Computed values

compound & space group & system & measured & functional & remark & result \\
\hline
CoAgCu6 & P4/mmm & -2% biaxial strain in the (001) plane & - & DFT-PBE & doubtful & DOS within ~0.2 eV of E$_{F}$ 0.599 states/eV per atom; ⟨σ$_{∥}$⟩ (tension positive) -2.772 GPa \\
InTe & C2/m, No. 12 & - & InTe (I4/mcm): formation enthalpy -17.2 kcal/mol, or -0.373 eV/atom (298 K) & MACE-MPA-0+D3(BJ) (machine-learned potential) & - & formation enthalpy -0.26 eV per atom \\
Cd$_{2}$BiCl & P-6m2, No. 187 & - & - & DFT-PBE & - & DOS within ~0.2 eV of E$_{F}$ 0.269 states/eV per atom; average Fermi velocity 4.771 10⁵ m/s \\
In$_{3}$N$_{2}$As & P3m1, No. 156 & - & - & SevenNet-l3i5 (machine-learned potential) & - & Voigt–Reuss–Hill shear modulus 25.21 GPa; isotropic Young's modulus in the Voigt–Reuss–Hill (VRH) scheme 69.09 GPa; elastic stiffness c11 123.7 GPa; elastic stiffness c12 69.31 GPa; elastic stiffness c13 64.57 GPa; elastic stiffness c33 155.9 GPa \\